Calculated properties

According to ωB97X-V, the transition state for the gas-phase ligand-exchange reaction MoF6 + Ga(CH3)3 → Mo(CH3)F5 + Ga(CH3)2F (singlet-state reaction) has a magnitude of the imaginary frequency of 113 cm-1 and a total Hirshfeld charge on the first reactant's atoms of 0.01 e.
At the B3LYP-D4/C-PCM level, the third transition state in the aqueous cleavage of the Si-O bond of Si(OH)F2-OSi(OH)3 (a cluster model of SiO2) by acid hydrolysis with H3O⁺ (3 further explicit waters, etchant at 1 mol/L, associative path; at this point: H transfer) shows a magnitude of the imaginary frequency of 430 cm-1.
At the ωB97X-D3(BJ) level, the saddle point for the gas-phase ReCl5 + SiHCl3 → Re(SiCl3)Cl4 + HCl silylation reaction (on the triplet potential energy surface) shows a magnitude of the imaginary frequency of 807 cm-1, a Re-H distance (additional bond between the two reactants) of 1.85 Å, a Re-H Mayer bond order (additional bond between the two reactants) of 0.24, a total Hirshfeld charge on the first reactant's atoms of -0.07 e and a net spin population on the first reactant's atoms of 1.96.
At the ωB97X-D3(BJ) level, the transition state for the gas-phase ligand-exchange reaction MoH(O)2Br + SiH4 → MoH2(O)2 + SiH3Br (singlet-state reaction) shows a magnitude of the imaginary frequency of 235 cm-1, a Mo-Si distance (additional bond between the two reactants) of 3.03 Å, a Mo-Si Mayer bond order (additional bond between the two reactants) of 0.26 and a total Hirshfeld charge on the first reactant's atoms of -0.03 e.
At the ωB97X-D3(BJ) level, the transition state of the gas-phase silylation MoH2(EtCp)2 + SiH4 → MoH2(EtCp)(SiH3) + EtCpH (singlet path; EtCpH: 1-ethylcyclopentadiene) shows a magnitude of the imaginary frequency of 697 cm-1, a Mo-H distance (additional bond between the two reactants) of 1.72 Å, a Mo-H Mayer bond order (additional bond between the two reactants) of 0.51, a H-Si distance (additional bond between the two reactants) of 2.04 Å, a H-Si Mayer bond order (additional bond between the two reactants) of 0.19 and a total Hirshfeld charge on the first reactant's atoms of 0.19 e.
According to ωB97X-D3(BJ), the transition state of the gas-phase protolysis W((CH3)3CN)2(N(CH3)2)2 + CH3OH → W((CH3)3CN)2(N(CH3)2)(CH3O) + HN(CH3)2 (singlet path) has a magnitude of the imaginary frequency of 494 cm-1 and a total Hirshfeld charge on the first reactant's atoms of 0.01 e.
At the ωB97X-D3(BJ) level, the transition state for the gas-phase ligand-exchange reaction RhCl3 + SiH2I2 → RhCl2I + SiH2ClI (singlet-state reaction) shows a magnitude of the imaginary frequency of 62 cm-1, a Rh-I distance (additional bond between the two reactants) of 2.71 Å, a Rh-I Mayer bond order (additional bond between the two reactants) of 0.53 and a total Hirshfeld charge on the first reactant's atoms of -0.39 e.
At the ωB97X-D3(BJ) level, the activated complex in the gas-phase protolytic reaction between TiF4 and CH3SH that yields Ti(CH3S)F3 and HF (singlet-state reaction) shows a magnitude of the imaginary frequency of 615 cm-1 and a total Hirshfeld charge on the first reactant's atoms of -0.18 e.